Computed values

With PBEsol on r²SCAN geometries, we obtain for one impact of a neutral 25 eV Xe atom on dimerized Si0.5Ge0.5(100) (2×1) with one Cl adsorbed on every dimer atom (incident along the normal, on a line that passes 0.53 Å from Cl 2.0 Å above the top and 1.22 Å from Ge at the top, slab at 0 K, at the moment of the greatest force on the projectile) (remark: not checked against measurements; one trajectory, not a mean) a potential energy (relative to the slab at rest and the projectile far away) of 8.34 eV.
With rev-vdW-DF2//r²SCAN+rVV10, we obtain for the reaction O-H* + O-P(NMe2)2* → (O)2P(NMe2)* + HNMe2 (later ligand exchange; following O-H* + P(NMe2)3 → O-P(NMe2)2* + HNMe2; the grafted P is bonded to one O of the surface) on a-SiO2 surface with an areal OH density of 4.1 × 10¹⁴ cm⁻² (1.45 nm² cell) (remark: not checked against measurements; one patch of a glass that a learned potential made) a reaction energy (to the separated products) of 0.44 eV, a reaction energy (to the adsorbed products, before desorption) of -0.43 eV and a desorption energy of the gaseous product of 0.88 eV.